Computed values

crystal, case, theory, remark, "binding energy of the Cu 2p3/2 photoemission line (zero at the Fermi level, calibrated using one measured line) [eV]", Cu 2p3/2 relative binding energy (substrate line set to zero) [eV], initial-state Cu 2p3/2 chemical shift referenced to the substrate signal [eV], final-state relaxation term in BE(Cu 2p3/2) − BE(substrate Cu 2p3/2) [eV]
pristine copper (111) substrate, "surface Cu atom (bonded to H and 9 Cu; 0.1 Å above the adsorbate-free surface's top heavy atom; one of 3 alike) beside the adsorbed product of the step aniline → NHPh* + H* (aniline dissociates at a bond to H), coverage 1.14 per nm²", r²SCAN ΔSCF on r²SCAN+rVV10 geometries, "its lab check passed, but had no case like this; the product may have lower forms", 932.71, -0.09, -0.12, 0.03